{"compound": "magnesium perchlorate (Mg(ClO4)2)", "space_group": "P2_1/c, monoclinic", "method": "r2SCAN shifted to the HSE06 gap", "long-wavelength limit of the optical refractive index n_∞": 1.59, "high-frequency relative permittivity": 2.52, "n(589 nm)": 1.60, "zero-frequency electronic birefringence Δn(0)": 0.018, "birefringence at 589 nm": 0.018, "Abbe number (ν_d)": 77}
{"compound": "uranium nitride bromide (UNBr)", "space_group": "R-3m, rhombohedral", "method": "r2SCAN+rVV10", "magnetization M [Bohr magnetons per atom]": 0.67}
{"compound": "RbZnPuTe3 (rubidium zinc plutonium telluride)", "space_group": "Cmcm, orthorhombic", "method": "r2SCAN+rVV10", "magnetization M [Bohr magnetons per atom]": 0.83}
{"compound": "Zr-Ti-Co-In compound Zr2Ti2Co2In5", "space_group": "P2/m, monoclinic", "method": "DFT (r2SCAN)", "Ti–Co nearest-neighbor distance [Å]": 2.47, "Zr–Co nearest-neighbor distance [Å]": 2.66, "Co–In nearest-neighbor distance [Å]": 2.78, "distance between nearest indium atoms [Å]": 2.93}
{"compound": "C12H15ClO3", "space_group": "P2_1, monoclinic", "method": "r2SCAN+rVV10", "ΔE_f [eV per atom]": -0.28}
{"compound": "Mg2CrI6", "space_group": "C2/m", "method": "r2SCAN+U+rVV10", "hole DOS mass m_dh [m0]": 2.5, "N_v at 300 K [cm^-3]": 1e+20, "energy separation to the next valence band of the same spin [eV]": 0.75}
{"compound": "LuMn6Ge6 (lutetium manganese germanide)", "space_group": "P6/mmm, hexagonal", "method": "DFT (r2SCAN)", "imaginary part of the dielectric constant due to interband transitions at 3 eV": 17, "imaginary part of the dielectric constant due to interband transitions at 5 eV": 13}
{"compound": "Ca-Sn compound Ca5Sn3", "space_group": "I4/mcm, tetragonal", "method": "DFT (r2SCAN)", "distance between nearest tin atoms [Å]": 2.86, "Ca–Sn nearest-neighbor distance [Å]": 3.16}
{"compound": "Zr-Nb-Sn compound ZrNbSn", "space_group": "I4/mmm, tetragonal", "method": "DFT (r2SCAN)", "compression modulus [GPa]": 131}
{"compound": "Y-Au-Al-Sn compound Y2Au3Al4Sn", "space_group": "P-4m2, tetragonal", "method": "DFT (r2SCAN)", "L*": 78, "CIE a*": -2, "CIE b*": 1, "C* value in CIELAB color space": 2}
{"compound": "Pd8AlSb2 (palladium aluminum antimonide)", "space_group": "Immm, orthorhombic", "method": "DFT (r2SCAN)", "unsigned quadrupole coupling constant (QCC) of Sb [MHz]": 46.5, "highest pure quadrupole resonance frequency of antimony [MHz]": 13.5}
{"compound": "Tl3HoEr2Te6 (thallium holmium erbium telluride)", "space_group": "C2/m, monoclinic", "method": "hybrid DFT (HSE06)", "remark": "4f levels left out", "calculated VBM–CBM gap [eV]": 0.96}
{"compound": "NiInS2 (nickel indium sulfide)", "space_group": "Cc, monoclinic", "method": "DFT (r2SCAN)", "plasma energy ħω_p [eV]": 0.70, "rms electron group velocity at E_F [×10⁵ m/s]": 1.43, "resistivity–mean free path product (ρλ) [×10⁻¹⁶ Ω m²]": 165, "plasma frequency along the direction where it is lowest [eV]": 0.58, "ω_p,max [eV]": 0.81, "ρ_0λ along the best axis [×10⁻¹⁶ Ω m²]": 131}
{"compound": "Zr-Ru-Al compound ZrRuAl3", "space_group": "Pm-3m, cubic", "method": "DFT (r2SCAN)", "plasma energy ħω_p [eV]": 2.44, "rms electron group velocity at E_F [×10⁵ m/s]": 2.99, "resistivity–mean free path product (ρλ) [×10⁻¹⁶ Ω m²]": 28.3}
{"compound": "CeCrB4 (cerium chromium boride)", "space_group": "Pbam, orthorhombic", "method": "DFT (r2SCAN)", "single-crystal elastic constant C44 [GPa]": 212, "single-crystal elastic constant C55 [GPa]": 212, "single-crystal elastic constant C66 [GPa]": 217}
{"compound": "Hf4CuSi4", "space_group": "C2/m", "method": "DFT (r2SCAN)", "single-crystal elastic constant C46 [GPa]": 2.6}